## Ga2Se3 (gallium sesquiselenide) [C2/m], freestanding sheet, 1 ML
r2SCAN results
conduction-band effective mass: 0.21 m_e

## Zn2GeTe4 [I-42m]
r2SCAN results
conduction-band effective mass: 0.47 m_e

## Ca3Y3AsP2S3 [Cm]
PBEsol results
remark: doubtful: the gap is so narrow that the bands may be inverted
conduction-band effective mass: 0.26 m_e

## LiBi3O4At2 [Amm2]
HISS results
conduction-band effective mass: 0.33 m_e

## ordered Mg2Sn0.5Ge0.5O4 [F-43m]
PBEsol results
conduction-band effective mass: 0.29 m_e

## ordered Mg0.5Cd0.25Zn0.25Te [Cm]
LDA results
conduction-band effective mass: 0.12 m_e

## ordered Mg0.2Zn0.8Se0.2S0.8 [Cm]
r2SCAN results
conduction-band effective mass: 0.19 m_e

## CuAl2AsSe2 [F222]
HSE06 results
conduction-band effective mass: 0.21 m_e

## Pb3S2Se [Immm]
LDA results
remark: doubtful: the gap is so narrow that the bands may be inverted
conduction-band effective mass: 0.12 m_e

## Ag3AuS2 [Ibam]
MS1 results
conduction-band effective mass: 0.55 m_e

## Ga4Al3InAs6Sb2 [Cm]
N12 results
remark: doubtful: the gap is so narrow that the bands may be inverted
conduction-band effective mass: 0.03 m_e

## Sn4PtS10 [C2/m], freestanding sheet, 1 ML
rev-vdW-DF2 results
remark: doubtful
conduction-band effective mass: 0.52 m_e

## AuAlSe2 [I-42d]
SCAN results
conduction-band effective mass: 0.08 m_e

## ordered In0.5Al0.5P0.25Sb0.5As0.25 [Cmm2]
r2SCAN results
remark: doubtful
conduction-band effective mass: 0.10 m_e

## Ba2MgF6 [I4/mmm]
optPBE-vdW results
conduction-band effective mass: 0.69 m_e

## Fr4RbBr5 [Immm]
r²SCAN+rVV10 results
conduction-band effective mass: 0.34 m_e

## Sc2InAlN4 [P4mm]
MS-PBEl results
conduction-band effective mass: 0.30 m_e

## Y2Cu2O2SeS [Imma]
r²SCAN+rVV10 results
conduction-band effective mass: 0.31 m_e

## LuGaO3 [R-3c]
HSE06 results
conduction-band effective mass: 0.37 m_e

## ordered Al1.5Ga0.5GeO5 [Pnn2]
r2SCAN results
conduction-band effective mass: 0.39 m_e

## MgCu2SiS2Se2 [Fmm2]
BEEF-vdW results
conduction-band effective mass: 0.20 m_e

## In3Ga3STe5 [Cm], freestanding sheet, 2 layers thick
HISS results
conduction-band effective mass: 0.30 m_e

## MgCdZnSe3 [Imm2]
SCAN+rVV10 results
conduction-band effective mass: 0.14 m_e

## SnPS3 [R-3], freestanding sheet, 2 layers thick
rev-vdW-DF2 results
conduction-band effective mass: 0.73 m_e

## ordered Sr0.5Ca0.5Y2O4 [Amm2]
TASK results
conduction-band effective mass: 0.76 m_e

## CsRb2LaF6 [C2/m]
r2SCAN results
conduction-band effective mass: 0.56 m_e

## Ca4O3F2 [C2/m]
r2SCAN results
conduction-band effective mass: 0.56 m_e

## ordered Hg0.4Zn0.6S [Imm2]
r²SCAN+SOC results
conduction-band effective mass: 0.13 m_e

## Na3LiC4N4 [Pm]
v2-sregTM results
conduction-band effective mass: 2.02 m_e

## Bi2Sb4S4Te5 [Cm]
r²SCAN+D3(BJ) results
remark: doubtful: the gap is so narrow that the bands may be inverted
conduction-band effective mass: 0.15 m_e

## ZrHf2Se5S [Cm]
HSE06+D3(BJ) results
remark: doubtful
conduction-band effective mass: 0.52 m_e

## Ag2CuTaTe4 [P-42m]
HSE06 results
conduction-band effective mass: 1.02 m_e